Computed values

compound, symmetry, case, theory, remark, isotropic ¹¹⁵In hyperfine coupling a [MHz], axial ¹¹⁵In hyperfine coupling b (A∥ = a + 2b) [MHz]
bixbyite In2O3, Ia-3, "Mg on In's site next to Zr on In's site, charge +1, spin 1/2, on the In site with 6 O at a mean 2.18 Å and the In site with 6 O at a mean 2.19 Å, about C1 symmetry, nucleus: In with 5 O at 2.09 to 2.19 Å, 2.58 Å from the atom with the most spin", HSE06, the isotropic part lacks core polarization, -216, 1.68
zinc-blende InP, F-43m, "Ge on P's site, charge 0, spin 1/2, about C1 symmetry, nucleus: In with 3 P at 2.54 to 2.57 Å and 1 Ge at 2.70 Å, 2.7 Å from the atom with the most spin", DD-PBE0 on HSE06 geometries, sensitive to the k-mesh; the isotropic part lacks core polarization, 53.6, 55.4